Computed values

rev-vdW-DF2//r2SCAN+rVV10 predicts that the reaction MoO2Cl2 → MoO2Cl2* (between the inhibitors) at a full inhibitor layer of ethanol (bound by EtOH → C2H5O* + ½ H2; 5.7 per nm²), less one molecule per cell, on clean Ru(0001) (1.57 nm² supercell) (remark: not checked against measurements; the inhibitors move aside, over an unknown barrier) has an energy of the adsorbed products relative to the separated reactants of -1.93 eV. r2SCAN+rVV10 predicts that the reaction O-H* + O-Zr(NMe2)3* → (O)2Zr(NMe2)2* + HNMe2 (later ligand exchange; following O-H* + Zr(NMe2)4 → O-Zr(NMe2)3* + HNMe2; the grafted Zr is bonded to one O of the surface) on a-SiO$_2$ surface, OH coverage 4.1 nm⁻² (1.45 nm² surface cell) (remark: not checked against measurements; one patch of a glass that a learned potential made) has an energy of reaction to the separated products, best of the sites examined of -0.18 eV. HSE06-D3(BJ)//r2SCAN+rVV10 gives the reaction SiMe3(NMe2) → SiC4H12N* + CH3* (SiMe3(NMe2) = (dimethylamino)trimethylsilane) on Al$_2$O$_3$ (amorphous, bare surface) (1.11 nm² supercell) (remark: not checked against measurements; one patch of a glass that a learned potential made) an energy of the adsorbed products relative to the separated reactants of -2.64 eV. optB88-vdW//rev-vdW-DF2 gives NH_ads → H_ads + N_ads on TaSi$_2$(10$\bar{1}$2), Si-terminated (remark: not checked against measurements; the surface itself rearranges) a ΔE$_r$ (each adsorbed species calculated separately) of 0.22 eV. RPBE//rev-vdW-DF2 gives MoNI$_2$* → MoNI* + I* on the Mo/N-terminated β-Mo$_2$N(001) surface (remark: this method puts whole depositions too far uphill) a ΔE$_r$ (each adsorbed species calculated separately) of -0.76 eV. r2SCAN+rVV10//rev-vdW-DF2 predicts that the surface reaction Ta(NH$_3$)F(a) → Ta(NH$_2$)F(a) + H(a) on the N termination of ε-TaN(10$\bar{1}$1) (remark: this method puts whole depositions too far uphill) has a ΔE$_r$ (each adsorbed species calculated separately) of -1.63 eV. rev-vdW-DF2 gives the reaction SiI4* → SiI3* + I* on Si-terminated ZrSi2(021) (axes c < a < b) (remark: not checked against measurements) a ΔE$_r$ (each adsorbed species calculated separately) of -1.14 eV. rev-vdW-DF2 predicts that the H-transfer step from adsorbed CCHCHCHCCC to the Mo(110) surface, CCHCHCHCCC* → CCCHCHCCC* + H* (remark: not checked against measurements) has a ΔE$_r$ (each adsorbed species calculated separately) of -0.52 eV. HSE06-D3(BJ)//r2SCAN+rVV10 predicts that the etch step (*N)2SiF2 + COF2(g) → (*N)SiF3 + *N(COF) (COF2 breaking the Si-N back bond; once the site has reacted with 1 HF) on Si$_3$N$_4$ (amorphous, surface F: 4.3 nm⁻², surface NH: 4.3 nm⁻²) (attack on the 1.72 Å bond of the Si with pre-reaction bonds to F (1.58, 1.58 Å) and N (1.72, 1.74 Å), in a cell of 1.16 nm²) (remark: not checked against measurements; its edge-sharing tetrahedra may be unusually reactive; one patch of a glass that a learned potential made; one site of one small amorphous model; the surface is metastable, as it has a lower form) has a relative energy of the product (separated reactants = 0) of -1.10 eV. r2SCAN+rVV10//rev-vdW-DF2 predicts that the reaction SiH3CH3* → SiH2CH3* + H* on Ru/Si-terminated CsCl-type RuSi(110) (remark: not checked against measurements) has a ΔE$_r$ (each adsorbed species calculated separately) of 0.06 eV. RPBE//r2SCAN+rVV10 predicts that the reaction Cl* + H* → HCl(g) (recombinative desorption) at the two atoms of the upper terrace's last dimer (Si-Cl and Si-H) on otherwise H-covered Si(001)-2×1 with rebonded SB steps (4.73 nm² cell) (remark: not checked against measurements; a bare dimer is flat rather than buckled in some state) has an energy of reaction to the separated products of 2.50 eV, a reaction energy with products still adsorbed of 2.42 eV and an E$_{des}$ (product) of 0.08 eV. rev-vdW-DF2//r2SCAN+rVV10 predicts that the etch step XeF2(g) → F (on 2 Cu) + XeF (on 2 Cu) (XeF2 breaking its Xe-F bond) on clean Cu(110) (1.08 nm² surface cell) (remark: not checked against measurements) has an energy of reaction, separated reactants to product of -2.35 eV. rev-vdW-DF2 gives the reaction H2O* + Cl* → HCl* + OH* on W(110) (remark: not checked against measurements) a ΔE$_r$ (each adsorbed species calculated separately) of 1.05 eV. r2SCAN+rVV10 gives the reaction Ge2H6 → GeH2(GeH3)* + H* on H-terminated Ge(100)-(2×1), one H per surface dimer atom (1.28 nm² supercell) (remark: not checked against measurements) an energy of the adsorbed products relative to the separated reactants of -0.44 eV. optB88-vdW//rev-vdW-DF2 predicts that the reaction Al(EtCp)Cl2* → Al(EtCp)Cl* + Cl* on Al/Ir-terminated IrAl(110) (remark: this method puts whole depositions too far uphill) has a ΔE$_r$ (each adsorbed species calculated separately) of 0.09 eV. RPBE//r2SCAN+rVV10 predicts that the reaction aniline → NHPh* + H* (by N-H scission, on the surface's metal atoms) on bare tetragonal W2N(001), of the β-Mo2N type (1.46 nm² supercell) (remark: not checked against measurements; its electronic state is in doubt; the slab has a lower form) has an energy of the adsorbed products relative to the separated reactants of -1.39 eV. RPBE//rev-vdW-DF2 predicts that the reaction Ti(C2H5)F3* + H* → TiF3* + C2H6* on Al-terminated Al3Ti(110) (remark: this method puts whole depositions too far uphill) has a ΔE$_r$ (each adsorbed species calculated separately) of -0.43 eV. optB88-vdW//rev-vdW-DF2 gives the surface step AlH$_2$(acac)* → AlH$_2$* + acac* on the Rh(111) surface (acac: acetylacetonate) (remark: this method puts whole depositions too far uphill; a bond is so stretched that an adsorbate may be little more than its pieces) a ΔE$_r$ (each adsorbed species calculated separately) of 0.57 eV. r2SCAN+rVV10 gives the etch step (*Si)GeCl3 + *Si-Cl → *Si-*Si + GeCl4(g), where the two that stay were already bonded before the step (GeCl4 leaving, with a neighbour's Cl; once the site has reacted with 2 Cl2) on Si$_{0.5}$Ge$_{0.5}$(100)-(2×1) with one Cl per dimer atom (one Ge at the site coordinated before the step to Cl at 2.17, 2.17 and 2.17 Å and Si at 2.52 Å, 1.22 nm² simulation cell) (remark: not checked against measurements; includes the strain of a crowded layer; one random arrangement of the alloy) a reaction energy with products at infinite separation, best site found of 0.22 eV and a ΔE$_{rxn}$ (to adsorbed products) of 0.01 eV. r2SCAN+rVV10 gives the reaction O-H* + Ru(EtCp)2 → O-Ru(EtCp)* + EtCpH (Ru(EtCp)2 = bis(ethylcyclopentadienyl)ruthenium) at a full inhibitor layer of ethanol (bound by EtOH + OH* → C2H5O* + H2O; 4.7 per nm²), less one molecule per cell, on amorphous Ta$_2$O$_5$ with 4.7×10¹⁴ OH/cm² (1.27 nm² supercell) (remark: not checked against measurements; one patch of a glass that a learned potential made; the slab has a lower form) an energy of the adsorbed products relative to the separated reactants of 0.53 eV and a reaction energy between isolated reactants and isolated products of 1.24 eV. rev-vdW-DF2 gives SiIN(C(CH$_3$)(NCH$_3$))(CH$_3$)_ad → SiN(C(CH$_3$)(NCH$_3$))(CH$_3$)_ad + I_ad at the silicon-terminated (011) surface of MnP-structured RhSi (b < a < c) (remark: not checked against measurements) a ΔE$_r$ (each adsorbed species calculated separately) of -0.06 eV. rev-vdW-DF2 gives the surface reaction Al(iPr-amd)(CH$_3$)(ads) → Al(CH$_3$)(ads) + iPr-amd(ads) on NiAl(110) (Al/Ni termination) (iPr-amd: N,N'-diisopropylacetamidinate) (remark: this method puts whole depositions too far uphill) a ΔE$_r$ (each adsorbed species calculated separately) of 0.42 eV. r2SCAN+rVV10//rev-vdW-DF2 gives the reaction NiCl$_2$* + H* → NiCl* + HCl* on Si-terminated NiSi$_2$(111) (remark: this method puts whole depositions too far uphill) a ΔE$_r$ (each adsorbed species calculated separately) of 0.50 eV. r2SCAN+rVV10//rev-vdW-DF2 gives the H-transfer step from adsorbed CH$_3$CHCHC to the Ni(111) surface, CH$_3$CHCHC* → CH$_2$CHCHC* + H* (remark: not checked against measurements) a ΔE$_r$ (each adsorbed species calculated separately) of -0.47 eV.